DFT results

Compound  System  Theory  Remark  IR intensity per cell with the field normal to the surface [km/mol]
SiO2(101) (α-cristobalite, 4.9 single silanols/nm²)  band of the C-H stretch of CH bonded to two C and Hf (5 modes per cell) at the reacting site after the step O-H* + HfCp(NMe2)3 → O-Hf(C5H5)(NMe2)2* + HNMe2, slab model with a cell area of 1.6 nm²  r²SCAN+rVV10  not checked against measurements; the product may have lower forms  5.1
(001) face of silicon (2×1 structure, rest of the surface covered with H)  band of the rock of SiH2 bonded to C and Cl (mixed with the antisymmetric Si-C stretch of C bonded to four Si; skeletal bend at Si bonded to C, Cl and two Si; one mode per cell) at the reacting site after the step SiH2Cl2(g) → SiH2Cl* + Cl* (at the two atoms of one dimer (bare Si and bare C)), slab model with a cell area of 2.4 nm²  rev-vdW-DF2  not checked against measurements; the product may have lower forms  0.0